Simulation summary

compound, case, theory, remark, "energy change from the stoichiometric interface (relative to F2 at 0 K, uncorrected) [eV per F added]"
shorted metal-ferroelectric-metal structure of Pca2_1 HfO2(111) with Ru(0001) as top and bottom electrodes, "6 cation planes thick, hcp Ru strained to fit the film, abrupt single-domain model, polarization counted from cubic fluorite, with 1/2 F added for each outermost cation at its top interface, polarized toward the top interface", r2SCAN+rVV10, not checked against measurements; includes any change in the interface's reconstruction, -3.93